Calculated properties

Q: What does RPBE//rev-vdW-DF2 give for NH₃ on Ru(10-15) in the presence of preadsorbed acac (1.8 ligands/nm²) (1.69 nm² cell, acac: acetylacetonate) (remark: the same calculation in rev-vdW-DF2 missed its lab check on clean surfaces; the clean surface's cell may differ in width)?
A: The change in adsorption energy from the clean surface (positive if weaker) is -0.01 eV.